First-principles data

At the SevenNet-l3i5 (machine-learned potential) level, EuCu2Al (R-3m) shows an average volume per atom of 20 A^3/atom. According to r²SCAN, intermetallic Ti5Fe4Ir (P4/mmm) (remark: doubtful) has a B0 of 59 GPa.